Computed values

According to r2SCAN+rVV10, Ba₈PdPt₃ (R3̄m, #166) has a mean Bader charge on barium atoms of 0.86 e, a mean Bader charge on palladium atoms of -1.60 e and a mean Bader charge on platinum atoms of -1.77 e.

According to r2SCAN, Pd3Pt2Sn2 (C2/m) has a Pd 4d partial density of states at the Fermi level per eV per Pd atom of 0.28, a Pt 5d partial density of states at the Fermi level per eV per Pt atom of 0.28, a Sn 5s partial density of states at the Fermi level per eV per Sn atom of 0.084 and a Sn 5p partial density of states at the Fermi level per eV per Sn atom of 0.30.

According to r2SCAN, Cu₂InSeS₂ (Cc, #9) has a principal EFG component Vzz at the In site of 4.24 ×10²¹ V/m², an EFG asymmetry (In) of 1, a magnitude of CQ(In) of 79.1 MHz, a highest zero-field quadrupole resonance frequency of the In nuclei of 12.1 MHz, a principal EFG component Vzz at the Se site of -11.3 ×10²¹ V/m² and an EFG asymmetry (Se) of 0.40.

According to r2SCAN, Ba₂Mg₆Si₃ (P6̄2m, #189) has an occupation n_5p per Ba atom of 6.0, a centroid of the occupied Ba 5p PDOS (EF = 0) of -13.66 eV, an occupation n_3p per Si atom of 4.3 and a centroid of the occupied Si 3p PDOS (EF = 0) of -1.87 eV.

According to r2SCAN+rVV10, La6BiAs2Se3 (C2/m) has an average volume of lanthanum atoms by Bader partitioning of 23.7 Å^3, an average volume of bismuth atoms by Bader partitioning of 42.4 Å^3, an average volume of arsenic atoms by Bader partitioning of 35.7 Å^3 and an average volume of selenium atoms by Bader partitioning of 34.4 Å^3.

According to r2SCAN, La₂TiCo₁₆ (R3m, #160) has a distance between nearest cobalt atoms of 2.38 Å, a shortest Ti–Co bond length of 2.40 Å and a shortest La–Co bond length of 3.03 Å.

At the r2SCAN level, Zr₂RhAl₃ (R3̄m, #166) shows a theoretical bandgap energy of 0.00 eV.

At the r2SCAN+U level, Cu3ZnFe4O12 (Im-3) shows a modulus of elasticity in shear of 74.9 GPa, a Young's modulus of elasticity of 200 GPa, a ν of 0.34, a theoretical density of 5.72 g/cm³, a bulk modulus of 204 GPa and a universal anisotropy index (5G_V/GR + KV/KR − 6) of 0.00.

According to r2SCAN, Mg₂Pt₅In (Pbam, #55) has an interband ε2 averaged over 800–2500 nm of 39.

According to r2SCAN, Sr₂IrPd₃Sb₄ (P4̄m2, #115) has a spectral width of the indefinite-permittivity range of 0.13 eV and an interband ε2 averaged over 800–2500 nm of 33.

According to r2SCAN, SrLa2SnN4 (Cmcm) has a band-gap shift per unit pressure of 3.3 meV/GPa, a theoretical band gap volume deformation potential of -0.33 eV, a theoretical dE_g^dir/d ln V of -3.02 eV and a bulk modulus of 102 GPa.

According to r2SCAN, Hf2NiAs (P21/m) has a bare plasma frequency ωpl of 3.07 eV, an RMS Fermi velocity of 3.40 ×10⁵ m/s, a ρ0λ product of 19.7 ×10⁻¹⁶ Ω m², a minimum plasma frequency of 1.99 eV, a maximum Drude plasma frequency of 4.32 eV and a best-axis ρλ of 10.8 ×10⁻¹⁶ Ω m².

According to r2SCAN, Pt₈Zn₂Ge (C2/m, #12) has an average volume of platinum atoms by Bader partitioning of 16.7 Å^3, an average volume of zinc atoms by Bader partitioning of 10.0 Å^3 and an average volume of germanium atoms by Bader partitioning of 11.4 Å^3.

According to r2SCAN, V₅Mo₃ (Cmmm, #65) has a small-sphere absorption in water over the 400–700 nm range of 10 μm²/μm³ and a small-sphere absorption in water over the 700–1350 nm range of 4.0 μm²/μm³.

According to r2SCAN+U, Ce₄AmO₉ (Imm2, #44) (remark: One compound that might be among its lowest competing phases, Ce5Am11O24 (structure by analogy, space group P1, with 40 atoms in its primitive cell), went uncalculated, so the energy above the hull may be too low) has an energy above hull (E_hull) of 25 meV/atom.

At the r2SCAN shifted to the HSE06 gap level, RbNa₂AgO₂ (Pnnm, #58) shows an energy at which direct absorption first reaches 1 per micrometre of 3.69 eV, a theoretical absorption threshold measured from the band-gap energy of 0.51 eV, an energy at which direct absorption first reaches 10 per micrometre of 4.18 eV, a coefficient of direct absorption for 589 nm light of 0.00 per μm and a photovoltaic efficiency limit of a 0.5 μm film from direct optical transitions of 0.7 %.

At the r2SCAN shifted to the HSE06 gap level, BiB₂O₄F (P3₂, #145) shows an index of refraction at 589 nm for light polarized perpendicular to the c-axis of 1.90 and a refractive index n in the crystallographic c direction at λ = 589 nm of 1.94.

According to r2SCAN, Sc3CoNi (Pmmn) has a ρ × λ (worst axis) of 108 ×10⁻¹⁶ Ω m².

According to r2SCAN, Sc₃SiSe (P2₁/m, #11) has a C11 of 114 GPa, a C12 of 50.6 GPa, a C13 of 39.1 GPa, a C22 of 134 GPa, a C23 of 36.2 GPa and a C33 of 141 GPa.

According to r2SCAN, 119Sn Mössbauer spectroscopy of Pd₈SnP₂ (C2/m, #12) has a δIS (Sn, rel. to CaSnO₃ or SnO₂) of 1.54 mm/s, a tin quadrupole splitting Δ of -0.62 mm/s, a principal EFG component Vzz at the Sn site of 7.36 ×10²¹ V/m² and an EFG asymmetry (Sn) of 0.23.

According to r2SCAN+U, LiMnFeF₆ (P321, #150) has a magnitude of CQ(Mn) of 4.03 MHz and a highest zero-field quadrupole resonance frequency of the Mn nuclei of 1.14 MHz.

According to r2SCAN+rVV10, Gd₂H₂Br₃Cl (P3m1, #156) has an energy offset ΔE to the next same-spin valence band of 0.18 eV.

According to r2SCAN, CeOSe (P4/nmm, #129) has an effective hole mass parallel to the ab plane of 0.32 m0 and an effective hole mass along the crystallographic c axis of 0.59 m0.

According to r2SCAN, Zr₃Cu₃Al₂ (P6̄2m, #189) has an occupation n_4d per Zr atom of 3.1, a centroid of the occupied Zr 4d PDOS (EF = 0) of -1.46 eV, an occupation n_3d per Cu atom of 9.6, a centroid of the occupied Cu 3d PDOS (EF = 0) of -3.27 eV, an occupation n_3p per Al atom of 2.5 and a centroid of the occupied Al 3p PDOS (EF = 0) of -2.39 eV.